DFT results

| Crystal | Symmetry | System | Functional | Remark | Result | observed |
|---|---|---|---|---|---|---|
| SnSi4 | Cm | -0.5% biaxial strain in the (010) plane | HSE06@PBE | - | calculated smallest direct gap 1.058 eV | - |
| MoS2 | - | two-dimensional structure, uniaxially strained by +1.5% along a shortest lattice vector | non-SCC DFTB+LJ (tight binding) | - | energy relative to the unstrained cell 3.016 meV/atom; uniaxial stress, positive in tension 2.059 N/m | - |
| monoclinic WAs2O7 | P21/c | biaxial ε∥ = +0.8%, (010) plane | GGA-PBE | doubtful | hole mass (harmonic mean over directions) 2.175 m_e | - |
| tetragonal SnMgS2 | P4/nmm | under an applied pressure of 6 GPa | r²SCAN+rVV10 | - | hole mass (harmonic mean over directions) 0.654 m_e | - |
| InAlAsSb | Pmm2 | -1.5% biaxial strain in the (100) plane | HSE06@PBE | - | calculated band gap 0.81 eV | - |
| tetragonal HfZrSr2O6 | P4/mmm | - | GGA-PBE | - | mean electron mass 0.52 electron masses | - |
| orthorhombic Hf2CaO5 | Cmcm | biaxial ε∥ = +0.75%, (001) plane | r²SCAN | - | lattice constant a 3.972 Å; lattice constant b 10.78 Å; lattice constant c 10.85 Å; density 6.825 g/cm³; mean distance to the nearest neighbour 2.053 Å; shortest distance from Hf to its first shell of neighbours 1.975 Å | - |
| hcp Pd | - | - | SevenNet-0 (machine-learned potential) | - | shear modulus (Hill average) 43.69 GPa; Young's modulus (Hill average) 120.3 GPa; energy relative to the fcc structure -1.20 meV/atom; Poisson's ratio (Hill average) 0.377; longitudinal speed of sound in a polycrystal 4.398 km/s; transverse speed of sound in a polycrystal 1.956 km/s | Pd (Fm-3m): Young's modulus = 123 GPa (polycrystal, 293 K); Pd (fcc, Fm-3m): shear modulus = 43.6 GPa (298 K, annealed), Poisson's ratio = 0.39 (298 K, annealed), longitudinal speed of sound = 4540 m/s, or 4.54 km/s (293 K), transverse speed of sound = 1900 m/s, or 1.9 km/s |